Computed values

compound & space group & functional & computed energy band gap [eV] \\
\hline
CaPt2AuO6 & Cmmm & DFT-r2SCAN & 0.00 \\
C12H28O4P2S4 & P-1 & DFT-HSE06 & 4.21 \\
SrAuAs2 & Cmcm & DFT-r2SCAN & 0.00 \\
TiAu8Al2 & C2/m & DFT-r2SCAN & 0.00 \\
Lu2Hf2O7 & C2/m & DFT-HSE06 & 5.76 \\
Fe3NiP8 & P2/m & DFT-HSE06 & 0.00 \\
C6H14Cl6N2Pt & R-3m & DFT-HSE06 & 3.33 \\
La2YSe3 & Fddd & DFT-HSE06 & 0.00 \\